First-principles data

Crystal & Symmetry & Case & Method & Remark & Substitutional energy [eV] \\
\hline
CuAuO2 & I4_122 & substitutional Sn impurity at the Au site (Sn_{Au}), sublattice concentration 1/8 & r2SCAN+SOC & doubtful: it includes the strain energy of another functional's geometry & -2.04 \\
SiN2 & Pa-3 & F substituting for N, 1 in 16 & SevenNet-l3i5 (machine-learned potential) & - & -2.05 \\
NaBa2Ta3O9 & P-3m1 & S substituting for O (4-fold site), 1 in 18 & LDA & doubtful: it includes the strain energy of another functional's geometry & 4.02 \\
Sr2LaTaO6 & P2_1/c & substitutional Ca impurity at the La site (Ca_{La}), sublattice concentration 1/4 & PET-OMat-S+D3(BJ) (machine-learned potential) & - & 1.95 \\
M'-lutetium orthotantalate & - & substitutional Na impurity at the Lu site (Na_{Lu}), sublattice concentration 1/4 & HSE06 & doubtful: it includes the strain energy of another functional's geometry & 10.50 \\
BaPt2Cd4 & P4_2/mnm & substitutional Zn impurity at the Cd site (Zn_{Cd}), sublattice concentration 1/16 & MACE-MPA-0 (machine-learned potential) & - & -0.03 \\
TaNb2Al & P4/mmm & Mo substituting for Ta, 1 in 8 & PBEsol & - & 0.06 \\
Ca6As3O2 & Fmmm & P substituting for As (8-fold site), 1 in 9 & HSE06 & doubtful: it includes the strain energy of another functional's geometry & 0.06 \\
Ni5Sb2 & P-1 & substitutional Bi impurity at the Sb site (Bi_{Sb}) (10-fold site), sublattice concentration 1/8 & SevenNet-0 (machine-learned potential) & doubtful & 0.86 \\
NiAs-type scandium monotelluride & - & substitutional Cd impurity at the Sc site (Cd_{Sc}), sublattice concentration 1/24 & PET-OMAD-S (machine-learned potential) & - & 2.00 \\
TiNb7 & I4/mmm & W substituting for Nb (site 1 of 3), 1 in 28 & optB88-vdW & doubtful: it includes the strain energy of another functional's geometry & -0.05 \\
Cs2PdSeTe & Cm & substitutional As impurity at the Te site (As_{Te}), sublattice concentration 1/7 & r2SCAN & - & 1.31 \\
ZrPtSe2Te2 & P3m1 & substitutional As impurity at the Se site (As_{Se}) (next to 3 Zr), sublattice concentration 1/8 & TM & doubtful: it includes the strain energy of another functional's geometry & 1.28 \\
Sr3Pt4Ge2 & C2/m & substitutional K impurity at the Sr site (K_{Sr}) (12-fold site), sublattice concentration 1/9 & PBEsol & - & 1.86 \\
Ca3Pt8In & Cm & substitutional Na impurity at the Ca site (Na_{Ca}) (next to 4 Ca and 12 Pt), sublattice concentration 1/9 & r2SCAN & - & 1.43 \\
MgCo6P4 & P-6m2 & substitutional Sb impurity at the P site (Sb_{P}) (9-fold site), sublattice concentration 1/12 & PET-MAD-S 1.6 (machine-learned potential) & - & 3.13 \\
Mg3Zn4O7 & Imm2 & substitutional In impurity at the Mg site (In_{Mg}) (site 2 of 2), sublattice concentration 1/6 & SevenNet-l3i5 (machine-learned potential) & - & 3.08 \\
In5AlAs3Sb3 & Pm & substitutional Pb impurity at the In site (Pb_{In}) (site 4 of 5), sublattice concentration 1/10 & r2SCAN & doubtful & 1.11 \\
BaCa2Au2 & Cmc2_1 & substitutional La impurity at the Ba site (La_{Ba}), sublattice concentration 1/6 & r2SCAN & - & 0.17 \\
BaCo2Si2 & I4/mmm & substitutional Ni impurity at the Si site (Ni_{Si}), sublattice concentration 1/10 & r2SCAN & - & 3.12 \\
ordered PtS0.5Se0.75Te0.75 & - & substitutional Bi impurity at the Te site (Bi_{Te}) (site 1 of 3) in a sheet, sublattice concentration 1/6 & PET-OMAD-S (machine-learned potential) & doubtful: it includes the strain energy of another functional's geometry & -0.03 \\
NiAs-type PtSn & P6_3/mmc & substitutional Fe impurity at the Pt site (Fe_{Pt}), sublattice concentration 1/16 & AM05 & doubtful: it includes the strain energy of another functional's geometry & 1.58 \\
RuCu3Al6 & P3m1 & substitutional Cd impurity at the Al site (Cd_{Al}) (site 1 of 6), sublattice concentration 1/18 & r2SCAN & - & 0.93 \\
dicalcium stannate & Pbam & substitutional Pb impurity at the Ca site (Pb_{Ca}), sublattice concentration 1/8 & optB86b-vdW & doubtful: it includes the strain energy of another functional's geometry & 4.61 \\
Ba2Ag2AsSb & P-6m2 & Si substituting for As, 1 in 4 & PBEsol & - & 1.43 \\
Li4Ca2MgSi2N6 & C2/m & Bi substituting for Si, 1 in 4 & HSE06 & doubtful: it includes the strain energy of another functional's geometry & 8.06 \\
VNi2Zn & P4/mmm & substitutional Al impurity at the Zn site (Al_{Zn}), sublattice concentration 1/8 & HSE06 & doubtful: it includes the strain energy of another functional's geometry & -0.78 \\
Pd5CdP & P4/mmm & As substituting for P, 1 in 4 & SevenNet-0 (machine-learned potential) & - & 0.50 \\
WAl5 & P6322 & Ru substituting for W, 1 in 6 & r2SCAN & - & -0.79 \\
La6AgGa & C2/m & Cu substituting for Ag, 1 in 4 & r2SCAN & - & 0.38 \\
marcasite-type ruthenium dinitride & - & substitutional B impurity at the N site (B_{N}), sublattice concentration 1/16 & HSE06 & - & -0.04 \\
ordered PbS0.5Se0.25Te0.25 & R-3m & substitutional Bi impurity at the Pb site (Bi_{Pb}) (next to 3 S and 3 Se), sublattice concentration 1/16 & OFR2 & doubtful: it includes the strain energy of another functional's geometry & 1.10 \\